Calculated properties

At the GGA-PBE level, IrMn in P4/mmm, no. 123 shows a calculated band gap of 0.00 eV.
At the LDA level, Sb on the Sn site (site 2 of 2) in Sn2V in Fddd, no. 70 (doped with 12.5% antimony) shows a density of states within about 0.4 eV of the Fermi level of 0.643 states/eV per atom.
At the optB88-vdW level, a two-dimensional crystal of Ge2P2Te in P-3m1, no. 164 (thickness of 2 layers) shows a work function of 5.26 eV.
At the LAK level, Tl4SeS3 in Fmm2 (remark: doubtful: it includes the strain energy of another functional's geometry) shows an energy of mixing from TlSe and TlS in the I4/mcm structure of 3.597 meV/atom.
According to GGA-PBE, a (100)-oriented ordered SrCaSi0.5Ge0.5 surface in Pmn21, no. 31 (d_slab = 9.8 Å) has an ionization energy of 2.82 eV.
At the GGA-PBEsol level, a two-dimensional crystal of ordered ScSbSe0.5Te2.5 in Cm, no. 8 (1L nanosheet) (remark: doubtful) shows an ionization energy of 5.00 eV.
According to HSE03, Al6As4PSb in Cm, no. 8 has a calculated band gap of 1.81 eV.
According to GGA-PBEsol, the (001) surface of CrB in Cmcm (7.2 Å film) has a magnetic moment of 0.28 μB per atom.